CaCu5-type SrCu5 in P6/mmm, (21-30) surface
functional: r2SCAN meta-GGA
workfunction: 3.20 eV

aragonite-type strontium carbonate, (210)-oriented surface
functional: r2SCAN+rVV10
surface energy γ: 0.68 J/m2

Ga3CuLi2 in No. 15
functional: r2SCAN meta-GGA
ρ: 5.29 g/cc
formation energy ΔEcp relative to the most competing phases: 55 meV/atom
atomisation energy per atom: 2.85 eV atom⁻¹
electronic DOS g(EF): 0.23 per eV per atom

CuPt-type GaInP2
functional: r2SCAN+rVV10
ρ: 4.50 g/cc
formation energy ΔEcp relative to the most competing phases: 41 meV/atom
atomisation energy per atom: 3.59 eV atom⁻¹

FeMnZr in No. 63
functional: r2SCAN meta-GGA
maximum on-site magnetic moment: 2.85 μB
μ0M: 0.00 T
magnitude of the spin polarization at the Fermi level: 0.00 %
ferromagnetic stabilization energy relative to the lowest competing magnetic order: -8 meV per magnetic atom

MgHgSn2P4 in I-4
functional: an optimally tuned hybrid with spin-orbit coupling
calculated bandgap energy: 1.30 eV

Zr31CoN32 in No. 221
functional: r2SCAN meta-GGA
V/N: 12.0 A^3/atom

Mo8Ti24C24N in No. 6, treated as non-magnetic
functional: r2SCAN meta-GGA
ρ: 5.82 g/cc
atomisation energy per atom: 6.85 eV atom⁻¹
electronic DOS g(EF): 0.368 per eV per atom

HgGe15Si16S48 in No. 1
functional: HSE06 hybrid DFT
calculated bandgap energy: 2.45 eV

TlGaTe2 in I4/mcm
functional: r2SCAN+rVV10
lowest E_f (antisite pair): 1.68 eV

AsSe2 in C2/m
functional: r2SCAN+D4
elastic shear modulus: 12 GPa
E: 30 GPa

lead fluoroiodide in No. 129, scheme: MBD-FI, parts: layers
functional: HSE06 without dispersion (on r2SCAN+rVV10's structures)
exfoliation energy (HSE06, no vdW correction): -1.6 meV/Å^2